First-principles data

Cu1 In1 S1 Se1 in I2_12_12_1, -0.75% [001] uniaxial strain by PBEsol → lowest ω_opt(Γ) (< 0 if imaginary) 61.22 cm⁻¹